{"compound": "TaMoS2Se2", "space_group": "No. 187", "method": "DFT (PBE)", "remark": "doubtful: it includes the strain energy of another functional's geometry", "ΔE_f [eV atom⁻¹]": -0.8}
{"compound": "TiSiC2", "space_group": "R3m", "method": "PET-OMAD-S (machine-learned potential)", "remark": "without LO-TO splitting", "top zone-centre optical mode [cm-1]": 745}
{"compound": "Ni4Sn3Sb9", "space_group": "No. 8", "method": "DFT (PBE)", "lattice parameter along the a axis [Å]": 12.95, "unit-cell parameter b [Å]": 9.287, "c-axis length [Å]": 9.150, "cell angle beta (conventional cell) [°]": 134.9}
{"compound": "β-Ga2O3", "space_group": "C2/m", "method": "DFT (PBE)", "lowest optical phonon frequency at Γ (imaginary shown as negative) [cm-1]": 104.0}